{"compound": "(201̄)-oriented Y₄Mg₃Ir₂ surface", "space_group": "P2/m", "method": "DFT (r2SCAN)", "work function φ [eV]": 2.9}
{"compound": "Li₃CuF₆", "space_group": "R3̄", "method": "DFT (r2SCAN)", "remark": "the magnetic order is undecided", "maximum magnetic moment on an individual atom [μB]": 1.22, "magnetisation μ0M [T]": 0.00, "energy gain of the FM state over the most stable alternative spin configuration [meV per magnetic atom]": -1}